Simulation summary

Calculations on tetragonal Ni8AuRhV2 (P-4m2) with PBEsol yield a volumetric mass density of 10.44 g/cm^3, a mean nearest-neighbor separation of 2.408 angstrom, a unit-cell parameter a of 4.607 angstrom, a c-axis lattice parameter of 6.530 angstrom and a mean distance d_avg of the 16 nearest atoms from the Rh site of 2.711 angstrom.
With r²SCAN+D3(BJ), we obtain for triclinic SnSeTe (P1) (in the unit cell of GeSeTe) a mean nearest-neighbor separation of 2.597 angstrom and a mean distance d_avg of the 4 nearest atoms from the Sn site of 2.642 angstrom.
With HSE06, we obtain for SrMnTeO6 (P312) a lowest Γ-point phonon frequency excluding acoustic modes (imaginary reported as negative) of 123.9 cm-1.
With r2SCAN, we obtain for VCr7 (P4/mmm) a density of states within about 0.2 eV of the Fermi energy of 0.506 states/eV per atom, a GH of 129.0 GPa, an isotropic Young's modulus in the Voigt–Reuss–Hill (VRH) scheme of 333.8 GPa, an elastic stiffness constant C11 of 429.7 GPa, an elastic stiffness constant C12 of 231.6 GPa and an elastic stiffness constant C13 of 144.5 GPa.
With PBEsol+SOC, we obtain for DyCu2Ga2 (I4/mmm) (remark: doubtful) a density of states within about 0.2 eV of the Fermi energy of 1.744 states/eV per atom.
Calculations on tetragonal Co8W (I4/mmm) with PBEsol yield a cell volume per atom of 10.8 Å³/atom.
With HSE06, we obtain for Ti2MnRh2AuGa2 (P-4m2) a cell volume per atom of 14.1 Å³/atom.
Calculations on C2As2F12N2Te4 (P21/c) (at 4 GPa) with rVV10 yield a cell volume per atom of 16.0 Å³/atom.